DFT results

[r²SCAN+rVV10] single W atom on freestanding 1H-WSe2 monolayer with two adjacent Se vacancies in the top Se layer, as adsorbed, bottom-side approach: Bader charge of W = 0.99 e, atomic moment of tungsten by Hirshfeld analysis = 0.36 μB, total spin magnetic moment = 2 μB, nearest-neighbor W-W distance = 2.28 Å, distance of closest approach between W and Se atoms = 2.39 Å
[PBEsol ΔSCF on r²SCAN+rVV10 geometries] low-cristobalite SiO2 (101) facet terminated by single silanols at 4.9/nm², C atom (in C2H5Cl3Mo; bonded to 3 H and C) of the adsorbed product of the step O-MoCl4* + BEt3 → O-MoEtCl3* + BEt2Cl (earlier: MoCl5 binds at O-H and loses Cl as HCl), coverage = 0.61/nm2 (remark: not checked against measurements; the product may have lower forms): core-level C 1s binding-energy shift (relative to C bonded to 3 H and C in gaseous BEt3) = 0.10 eV
[r²SCAN+rVV10] (10-14) facet of NiCl2, reaction Ni(OH)* + Cl* → Ni vacancy + NiCl(OH)(g) at a top Ni atom (originally bonded to 5 Cl), 1.44 nm^2 surface supercell (remark: not checked against measurements): desorption energy of the volatile etch product = 3.93 eV
[LAK on r²SCAN geometries] amorphous InGaZnO4 quenched at 270 K/ps, Zn atom (bonded to 4 O; 2.55 Å from the defect) at interstitial H (charge +1; as a hydroxyl; nearest metals Zn at 2.6 Å, Ga at 2.7 Å, In at 2.7 Å, Zn at 2.7 Å and Zn at 2.8 Å) (remark: such values missed their lab check; a learned potential made the glass): QCC C_Q for Zn-67 = -35.7 MHz
[RPBE//rev-vdW-DF2] reaction Si(CH3)3(N(C(CH3)(NCH3))(CH3))* → Me-amd* + Si(CH3)3* on Cu(111), Me-amd: N,N'-dimethylacetamidinate (remark: not checked against measurements): ΔrE for separately adsorbed species = 0.15 eV
[rev-vdW-DF2 on r²SCAN+rVV10 geometries] single Cu atom on freestanding monolayer 1H-MoS2 with a V_Mo defect (remark: the same calculation in r2SCAN+rVV10 missed its lab check): depth of the deepest binding site below the free-atom energy (positive if bound) = 4.65 eV, energy of the lowest-energy site referenced to the adatom on the pristine sheet = -3.29 eV
[rev-vdW-DF2//r²SCAN+rVV10] amorphous HfO2 with 6.7 F/nm², ligand transfer F* + HI → I* + HF, which hands I to a top Hf atom (originally bonded to 5 F and 1 O), 1.19 nm^2 surface supercell (remark: not checked against measurements; one patch of a glass that a learned potential made; the surface is metastable, as it has a lower form): pre-reaction adsorption energy, negative for a bound state = -0.50 eV, energy change of reaction, separated reactants to products after desorption = 0.33 eV
[r²SCAN + transition-state theory with r²SCAN vibrations] Rh2Si (No. 62), ideal stoichiometry (remark: this method missed its lab check on diffusion in compounds; a lower path may exist): Arrhenius activation energy of the a-axis net-transport diffusion coefficient (not the tracer one) of Rh at 300 °C = 2.96 eV, log10 of the mass-transport (non-tracer) diffusion coefficient of Rh along the a axis in cm²/s at 100 °C = -40.6, log10 of the mass-transport (non-tracer) diffusion coefficient of Rh along the a axis in cm²/s at 300 °C = -26.6, log10 of the mass-transport (non-tracer) diffusion coefficient of Rh along the a axis in cm²/s at 400 °C = -22.8, D0 of Rh along the a axis for net transport (not tracer diffusion) = 0.3 cm²/s, ΔV* for Rh diffusion ∥ a (net transport, not tracer) = 0.85 atomic volumes